{"formula": "MoPO5", "sg": "P4/n", "case": "point defect N_O (1-fold site), x_N = 5%", "xc": "GGA-PBEsol", "net spin moment of the cell [μB]": 2.999, "largest spin moment on one atom [μB]": 0.757}
{"formula": "Sc2AgAuSn2S8", "sg": "Imm2", "xc": "HSE06 hybrid DFT", "mean electron mass [m_e]": 0.22}
{"formula": "Al3N2P", "sg": "Cm", "case": "neutral point defect Va_P (site 1 of 2), simulation box of 36 atoms", "xc": "r2SCAN+D4", "net spin moment of the cell [μB]": 1, "largest spin moment on one atom [μB]": 0.065}
{"formula": "Ba3HfTi2O9", "sg": "P-3m1", "case": "point defect Ga_Ti, 1-in-6 replacement", "xc": "r2SCAN+D3(BJ)", "substitution energy [eV]": 6.17}